Fr₂MnTeO₆ [P6̄m2] / r2SCAN+U / largest atomic moment: 2.55 μB / magnetisation: 0.00 T / lead of parallel spins over the best other order: -102 meV per magnetic atom
BaAgSi [P6₃/mmc] / r2SCAN / magnetic moment: 0.0 μB per atom
Au₃In₂Sn₄ [I4̄m2] / r2SCAN / formation energy: -0.1 eV per atom
Co₂TeO₆ [P4₂/mnm] / r2SCAN+rVV10 / formation energy: -1.3 eV per atom
MgMnSbF₇ [P1] / r2SCAN+rVV10 / largest atomic moment: 4.15 μB / magnetisation: 0.00 T / lead of parallel spins over the best other order: -0.7 meV per magnetic atom
Na₅VO₄(SO₄) [P2₁], gap: HSE06, wavelength: 589, thickness: 500 / r2SCAN with independent particles and HSE06's gap / spread of the onset of absorption between polarisations: 0.00 eV / absorption coefficient at 589 nm: 0.00 per μm / electronic permittivity by independent particles: 2.49 / Abbe number: 37.7
BaNi₃V₂O₈(OH)₂ [R3̄m] / r2SCAN+U / calculated band gap: 2.4 eV
BaOsH₈ [I4̄m2] / derived from r2SCAN and from the RPA on formation and cohesion (on PBE's orbitals) / correction by the RPA to the formation energy: 0.10 eV per atom
Rb₂SiI₆ [P4/mnc] / r2SCAN+rVV10 / volume: 39 Å³ per atom
Tm2In [P63/mmc], compare: mixture / PBEsol (remark: 4f moments left out) / largest moment on an atom in PBEsol: 0.00 μB
Li₂Y₄NiO₈ [C2/m] / r2SCAN+rVV10 / density: 4.97 g/cm³ / energy above competing phases: 156 meV/atom / cohesive energy: 6.25 eV/atom
TlBa2I5 [Cc] / PBE / magnetic moment: 0.0 μB per atom